Computed values

With HSE06, we obtain for corundum (Al2O3) (temperature: 300, grain: 20) a HSE06 BTE lattice thermal conductivity κL in the best-conducting direction at 300 K of 38.65 W/(m K), an average isotopically pure lattice thermal conductivity at 300 K (BTE, HSE06) of 36.38 W/(m K), a relative contribution of four-phonon processes to the scattering of heat-carrying modes at 300 K, from the Boltzmann transport equation with HSE06 of 3.1 %, a phonon mean free path at 50% cumulative lattice thermal conductivity at 300 K (BTE, HSE06) of 50.8 nm, a HSE06 lattice thermal conductivity in the a direction at 300 K from the phonon BTE of 35.16 W/(m K) and a HSE06 phonon thermal conductivity in the b direction at 300 K from Boltzmann transport theory of 35.16 W/(m K). In the lab, Al2O3 (R-3c) shows a thermal conductivity of 31.2 W/(m K) (corundum, in the basal plane, 298 K). Calculations on Cs3CuSiTe3Se (Cm) (temperature: 300) with HSE06 yield a HSE06 BTE lattice thermal conductivity κL in the best-conducting direction at 300 K of 0.39 W/(m K), an average isotopically pure lattice thermal conductivity at 300 K (BTE, HSE06) of 0.27 W/(m K), a relative contribution of four-phonon processes to the scattering of heat-carrying modes at 300 K, from the Boltzmann transport equation with HSE06 of 16.5 %, a phonon mean free path at 50% cumulative lattice thermal conductivity at 300 K (BTE, HSE06) of 7.9 nm, a HSE06 lattice thermal conductivity in the a direction at 300 K from the phonon BTE of 0.25 W/(m K) and a HSE06 phonon thermal conductivity in the b direction at 300 K from Boltzmann transport theory of 0.19 W/(m K). Calculations on AlSbO4 (Cmmm) (temperature: 300) with HSE06 yield a HSE06 BTE lattice thermal conductivity κL in the best-conducting direction at 300 K of 58.04 W/(m K), an average isotopically pure lattice thermal conductivity at 300 K (BTE, HSE06) of 44.69 W/(m K), a relative contribution of four-phonon processes to the scattering of heat-carrying modes at 300 K, from the Boltzmann transport equation with HSE06 of 2.5 %, a phonon mean free path at 50% cumulative lattice thermal conductivity at 300 K (BTE, HSE06) of 74.7 nm, a HSE06 lattice thermal conductivity in the a direction at 300 K from the phonon BTE of 47.59 W/(m K) and a HSE06 phonon thermal conductivity in the b direction at 300 K from Boltzmann transport theory of 27.09 W/(m K). Calculations on AuSbS2 (P2_1/c) with HSE06 yield a HSE06 BTE lattice thermal conductivity κL in the best-conducting direction at 300 K of 1.11 W/(m K). With HSE06, we obtain for Fe3Al2Si3 (P-1) a HSE06 BTE lattice thermal conductivity κL in the best-conducting direction at 300 K of 15.08 W/(m K). Calculations on BaCu2GeO4 (I4_1/acd) (temperature: 300) with HSE06 yield a HSE06 BTE lattice thermal conductivity κL in the best-conducting direction at 300 K of 2.05 W/(m K), an average isotopically pure lattice thermal conductivity at 300 K (BTE, HSE06) of 1.40 W/(m K), a relative contribution of four-phonon processes to the scattering of heat-carrying modes at 300 K, from the Boltzmann transport equation with HSE06 of 12.2 %, a phonon mean free path at 50% cumulative lattice thermal conductivity at 300 K (BTE, HSE06) of 5.7 nm, a HSE06 lattice thermal conductivity in the a direction at 300 K from the phonon BTE of 1.07 W/(m K) and a HSE06 phonon thermal conductivity in the b direction at 300 K from Boltzmann transport theory of 1.07 W/(m K). Calculations on LaZnAlP2O (Pmn2_1) with HSE06 yield a HSE06 BTE lattice thermal conductivity κL in the best-conducting direction at 300 K of 5.03 W/(m K). Calculations on Rb2BaSnTe4 (P2_12_12) (temperature: 300) with HSE06 yield a HSE06 BTE lattice thermal conductivity κL in the best-conducting direction at 300 K of 0.46 W/(m K), an average isotopically pure lattice thermal conductivity at 300 K (BTE, HSE06) of 0.35 W/(m K), a relative contribution of four-phonon processes to the scattering of heat-carrying modes at 300 K, from the Boltzmann transport equation with HSE06 of 17.9 %, a phonon mean free path at 50% cumulative lattice thermal conductivity at 300 K (BTE, HSE06) of 6.7 nm, a HSE06 lattice thermal conductivity in the a direction at 300 K from the phonon BTE of 0.46 W/(m K) and a HSE06 phonon thermal conductivity in the b direction at 300 K from Boltzmann transport theory of 0.37 W/(m K).